Relaxed structures from a DFT study of SiH2(NHtBu)2 adsorbed on a free monolayer of WSe2

They can include metastable forms and reference structures, such as a clean host or a free molecule. Learned potentials proposed many of the starting structures, and made any amorphous part.

A slab (C8H22N2Se32SiW16), relaxed in r2SCAN+rVV10 with the first atom held:
81
Lattice="13.1999 0 0 -6.5999 11.4314 0 0 0 27" pbc="T T F"
Se 1.65 0.953 5
Se 4.948 0.954 4.996
Se 8.252 0.956 4.996
Se 11.552 0.956 4.997
Se 0.001 3.813 5
Se 3.299 3.812 4.998
Se 6.601 3.815 4.994
Se 9.903 3.813 4.998
Se -1.649 6.671 5.002
Se 1.65 6.671 5.001
Se 4.951 6.673 4.998
Se 8.252 6.673 5
Se -3.3 9.528 5.001
Se -0.001 9.527 4.999
Se 3.302 9.528 4.996
Se 6.602 9.528 5
W 0 1.907 6.664
W 3.301 1.907 6.663
W 6.597 1.909 6.657
W 9.904 1.908 6.663
W -1.649 4.766 6.665
W 1.651 4.765 6.665
W 4.949 4.767 6.659
W 8.252 4.766 6.661
W -3.299 7.623 6.667
W 0.001 7.623 6.667
W 3.301 7.624 6.664
W 6.601 7.623 6.665
W -4.949 10.481 6.666
W -1.65 10.482 6.663
W 1.652 10.479 6.659
W 4.951 10.483 6.662
Se 1.651 0.956 8.329
Se 4.951 0.956 8.328
Se 8.248 0.956 8.315
Se 11.55 0.954 8.331
Se 0.001 3.812 8.33
Se 3.303 3.813 8.328
Se 6.6 3.816 8.319
Se 9.901 3.812 8.328
Se -1.649 6.67 8.332
Se 1.652 6.67 8.33
Se 4.95 6.67 8.329
Se 8.25 6.668 8.331
Se -3.298 9.529 8.33
Se 0.001 9.532 8.328
Se 3.304 9.531 8.326
Se 6.599 9.529 8.329
H 9.712 1.856 10.845
H 6.964 1.96 10.807
H 1.867 11.04 10.812
H 1.525 8.668 10.945
H 8.355 4.096 11.071
H 5.543 2.874 11.31
H 6.906 4.98 11.576
H 3.15 8.627 11.646
C 6.381 2.277 11.677
N 2.225 11.136 11.753
C 7.737 4.363 11.931
C 2.087 8.711 11.883
H -0.276 10.137 11.994
Si 9.393 1.264 12.175
H 5.989 1.384 12.165
H 1.789 7.852 12.489
C 7.232 3.099 12.642
H 8.345 4.966 12.611
C 1.801 10.023 12.614
C 0.302 10.119 12.922
H 10.613 1.181 13.015
N 8.362 2.281 13.111
H 5.537 4.108 13.549
H -0.034 9.264 13.516
H 0.091 11.034 13.477
H 3.665 9.999 13.722
H 8.81 2.699 13.915
C 6.388 3.495 13.852
C 2.594 10.066 13.917
H 6.015 2.605 14.363
H 2.399 10.991 14.466
H 6.983 4.075 14.562
H 2.303 9.231 14.557
